{"formula": "BeZn2Hg2Te5", "sg": "Pm, No. 6", "xc": "PBEsol", "remark": "doubtful: two programs disagree under PBEsol", "extinction coefficient at 589 nm": 1.209}
{"formula": "Pd5Pt7Al4", "sg": "Amm2, No. 38", "xc": "PBEsol", "remark": "doubtful", "extinction coefficient at 589 nm": 3.901, "RI at 193 nm": 1.726}
{"formula": "Sr2Pd3Au3Ga2", "sg": "C2/m, No. 12", "xc": "v2-sregTM", "remark": "doubtful", "extinction coefficient at 589 nm": 3.419}
{"formula": "Pd3Al", "sg": "P4/mbm, No. 127", "xc": "TM", "remark": "doubtful", "extinction coefficient at 589 nm": 4.072}
{"formula": "Sc2In3AlN6", "sg": "P31m, No. 157", "xc": "r2SCAN", "remark": "doubtful", "extinction coefficient at 589 nm": 0.256}
{"formula": "ordered ZnSe0.125Te0.875", "sg": "Pmm2, No. 25", "xc": "M08-SO", "remark": "doubtful", "extinction coefficient at 589 nm": 0.000, "extinction coefficient at 193 nm": 1.619}
{"formula": "Na2AgAsS4", "sg": "Pmn21", "xc": "r2SCAN", "remark": "doubtful", "extinction coefficient at 589 nm": 0.015}
{"formula": "Li8Rh4Al3Ga", "sg": "P-43m", "xc": "r2SCAN", "remark": "doubtful", "extinction coefficient at 589 nm": 3.807}